Calculated properties

Crystal	Symmetry	Case	Functional	Remark	Result
wurtzite GaN	P63mc	B-for-Ga substitution next to an In-for-Ga substitution, charge +1, C1 symmetry, local vibrational mode: the 8th highest of 9, in a phonon gap	DFT-r2SCAN	its lab check passed, but had no case like this	ω_harm 419 1/cm; harmonic vibrational frequency with the defect's ¹¹B replaced by ¹⁰B 423 1/cm
(Sr, Hf) co-substituted perovskite BaTiO3 (1 Sr on Ba sites and 1 Hf on Ti sites per 8 formula units)	-	SG R3m, 1 SQS cell, unstressed	DFT-PBEsol	not checked against measurements	lowest non-acoustic phonon frequency at the gamma point (40-atom cell, LO-TO splitting omitted) 92 1/cm; highest Γ-point optical phonon frequency (40-atom cell, without LO-TO splitting) 803 1/cm
interstitial H near the interface of amorphous HfO2 on amorphous Al2O3	-	5.8 Å into the amorphous HfO2 from interface 1, bonded to 1 O at charge +1, bonded to 3 Hf at charge -1	HISS	one site in one model; the H stays a proton, with its electrons on the stack's own atoms; its depth differs with its charge; the same calculation in HSE06 missed its lab check	defect effective U parameter centered on charge state 0 -1.40 eV
reaction Rh(EtCp)(chd)* + H* → Rh(chd)* + EtCpH* on Rh(111) precovered with 10.2 H per nm²	-	1.57 nm² cell, EtCpH: 1-ethylcyclopentadiene, chd: 1,3-cyclohexadiene	rev-vdW-DF2	this method missed its lab check on clean surfaces' barriers; the path may rise further; only an estimate, as no saddle converged	activation barrier with respect to the separately adsorbed reactants 0.97 eV